Computed values

Crystal	Space group	Functional	Remark	Enthalpy of mixing ΔH_mix from the Cmc21 end members Cu2TeS and Cu2SeS [meV atom⁻¹]
ordered CuTe0.125Se0.375S0.5	P1	WC	doubtful: it includes the strain energy of another functional's geometry	1.179